Calculated properties

- gallium bismuthide (P4/nmm, tetragonal): DFT-HSE06 (remark: doubtful: it includes the strain energy of another functional's geometry) heat of formation 0.0 eV atom⁻¹
- AuC2N3 (Cmcm, orthorhombic): HSE06+D3 a-axis lattice constant 3.548 Å, unit-cell parameter b 6.176 Å, lattice parameter c 16.63 Å, density 4.794 g/cm^3, average nearest-neighbor distance 1.312 Å, distance from gold to the closest atom in its first coordination shell 1.954 Å